First-principles data

crystal & space group & system & method & remark & result \\
\hline
Ni5V & P-1 & - & PBEsol & - & D(E) averaged from about 0.4 eV below to about 0.4 eV above EF 1.118 states/eV per atom \\
Ir3PtSn8 & Pm-3m & - & MS1 & doubtful & D(E) averaged from about 0.4 eV below to about 0.4 eV above EF 0.327 states/eV per atom \\
Au3AgLa & Imm2 & - & LDA & - & D(E) averaged from about 0.4 eV below to about 0.4 eV above EF 0.400 states/eV per atom \\
Ag2BaAs4 & Fddd & fixed BaAg2P4 cell & LDA & - & D(E) averaged from about 0.4 eV below to about 0.4 eV above EF 0.150 states/eV per atom \\
Nb5TaC3 & Cm & - & LDA & - & D(E) averaged from about 0.4 eV below to about 0.4 eV above EF 0.484 states/eV per atom \\
Zn2Ca3Ba & P4mm & - & PBEsol & - & D(E) averaged from about 0.4 eV below to about 0.4 eV above EF 0.862 states/eV per atom \\
AuV2 & P-1 & - & OFR2 & - & D(E) averaged from about 0.4 eV below to about 0.4 eV above EF 1.019 states/eV per atom \\
EuNiZnAl2 & Fmm2 & - & vdW-DF2 & - & D(E) averaged from about 0.4 eV below to about 0.4 eV above EF 1.759 states/eV per atom; near-EF spin polarization 64.74 %; maximum spin magnetic moment on a single atom 6.499 μ_B \\